At the r2SCAN with independent particles and HSE06's gap level, Ni2Gd2O7 (Fd-3m) (gap: HSE06, wavelength: 589, thickness: 500) shows an abs. coeff. (589 nm) of 16.06 per μm, a maximum theoretical power conversion efficiency (PCE) of a solar absorber layer 500 nm thick of 27.4 % and an electronic contribution to the relative permittivity at the independent-particle level of 9.58.